First-principles data

At the r2SCAN, with a whole hole level, rhombohedral Rb2LiAlF6 (space group R-3m) (element: Li, hole: whole) shows a first inflection point of the Li K-edge with a full core hole of 61.80 eV, a Li K-edge first-peak energy with a full core hole of 62.30 eV, a σ_abs at the first Li K-edge XAS peak (FCH) of 27.13 Mb and a photon energy of the most intense Li 1s NEXAFS resonance with a full core hole of 62.30 eV.
According to Boltzmann equation in PET-OMat, on a structure that the potential relaxed and DFT didn't, tetragonal Ta3Fe2OsSb3 (space group I-4m2) (temperature: 300) has a fractional contribution of the wave-like channel to κph at T = 300 K from the BTE using a machine-learning potential (MLP) of 1 %, a 4ph share of the total scattering rate of heat-carrying phonons at 300 K (phonon BTE with an ML potential) of 3 % and a thermal-conductivity-weighted median phonon mean free path at 300 K from the BTE with a machine-learning interatomic potential of 50.1 nm.